In2ZrSe3 in P21/m / rVV10 / formation energy from the elements -0.84 eV/atom
rhombohedral VTe2 (vanadium telluride) in R3m, #160 / rev-vdW-DF2 / formation energy from the elements -0.30 eV/atom